{"compound": "IrSi(011) surface reaction cyclo[CH(SiI2)CHCHCHCH]* → cyclo[CH(SiI)CHCHCHCH]* + I* (silicon termination, unit cell with b < a < c)", "method": "RPBE//rev-vdW-DF2", "remark": "not checked against measurements", "reaction energy at infinite separation of the adsorbed species [eV]": -0.34}
{"compound": "Si(001) 2×1 surface without co-adsorbates", "system": "reaction H* + H* → H2(g) (recombinative desorption) at the two atoms of one dimer (Si-H and Sn-H), surface cell area 2.36 nm²", "method": "rev-vdW-DF2//r²SCAN+rVV10", "remark": "not checked against measurements; the surface rearranged as it relaxed", "reaction energy to the separated products [eV]": 0.96, "reaction energy to the adsorbed products, before desorption [eV]": 0.88, "desorption energy of the volatile product [eV]": 0.08}
{"compound": "β-Si3N4(0001) with 6.0 OH/nm² and 6.0 NH/nm²", "system": "reaction O-H* + HfCp(OMe)3 → O-Hf(C5H5)(OMe)2* + MeOH (HfCp(OMe)3 = (cyclopentadienyl)trimethoxohafnium), 1.50 nm² surface unit cell", "method": "ωB97M-V//r²SCAN+rVV10", "remark": "not checked against measurements; the slab has a lower form", "reaction energy with the products still adsorbed, referenced to the separated reactants [eV]": -1.80, "energy of the separated products relative to the separated reactants [eV]": -1.07, "ΔE_des (gaseous product) [eV]": 0.73}
{"compound": "the reaction Pt(MeCp)(CH3)3* + H* → Pt(MeCp)(CH3)2* + CH4* on Si-terminated PtSi(011) (axes b < a < c)", "method": "optB88-vdW//rev-vdW-DF2", "remark": "this method puts whole depositions too far uphill", "reaction energy at infinite separation of the adsorbed species [eV]": -1.79}